| compound | symmetry | system | functional | dNN(Hf–As) at q = +1 [Å] | distance of the Hf atom from the lattice site, charge +1 [Å] | dNN(Hf–As) at q = 0 [Å] | distance of the Hf atom from the lattice site, charge 0 [Å] |
|---|---|---|---|---|---|---|---|
| luzonite Ga0.75Al0.25As | P-43m, cubic | hafnium on the aluminum site, chemically ordered alloy | DD-RSH-CAM | 2.58 | 0.02 | 2.59 | 0.01 |